{"formula": "NaBiCu2O4", "sg": "P4/nmm", "xc": "r²SCAN", "hole effective mass in the ab plane [m₀]": 0.48}
{"formula": "LaCuS2", "sg": "P2_1/c", "xc": "r²SCAN", "hole effective mass at 30° from the normal to the ab plane [m₀]": 0.31, "hole effective mass at 30° from the a axis [m₀]": 1.1, "effective mass of holes in the b direction [m₀]": 2.1}
{"formula": "InCrBr3", "sg": "P21/c", "xc": "r2SCAN+U+rVV10", "hole mass 9° off [10−1] [m₀]": 4.5, "m* of holes at 32° from the normal to (100) [m₀]": 9.2, "effective mass of holes in the b direction [m₀]": 12}
{"formula": "Li2PbSiSeS3", "sg": "Cm", "xc": "r²SCAN", "mh at 14° to [001] [m₀]": 0.31, "effective mass of holes in the b direction [m₀]": 0.88, "m* of holes at 14° from the normal to (100) [m₀]": 1.2}
{"formula": "YVRh2Sb2", "sg": "Pmn2_1", "xc": "r²SCAN", "hole mass along the a-axis [m₀]": 0.62, "c-axis hole mass mh,c [m₀]": 1.0}
{"formula": "AgNb4O9(AsO4)", "sg": "Cmcm", "xc": "r²SCAN", "c-axis hole mass mh,c [m₀]": 8.2, "hole mass along the a-axis [m₀]": 21, "effective mass of holes in the b direction [m₀]": 25}
{"formula": "Sr8Bi5Cl", "sg": "I-4", "xc": "r2SCAN+rVV10", "hole effective mass in the ab plane [m₀]": 0.46, "c-axis hole mass mh,c [m₀]": 0.76}
{"formula": "Ca2MgSnCl8", "sg": "P2/m", "xc": "r2SCAN+rVV10", "hole mass 6° off [101] [m₀]": 9.2, "hole effective mass perpendicular to that direction [m₀]": 0.72}